Computed values

- monoclinic P21/c ZrO2 with 12.5% cation-site Sc doping and 3.12% of O sites vacant for charge compensation, 0 GPa, Zr28Sc4O62 quasirandom supercell, single configuration: r2SCAN+rVV10 effective coordination number of Sc 6.2, mean bond length of Sc 2.125 Å, effective coordination number of Zr 6.5, mean bond length of Zr 2.134 Å, effective coordination number of O 3.4, mean bond length of O 2.135 Å
- ScAl7N8 in Cm, #8, substitutional La impurity at the Sc site (La_Sc), atomically ordered alloy: HSE06 hybrid DFT emission width at 300 K (electron capture at charge +1) 0.60 eV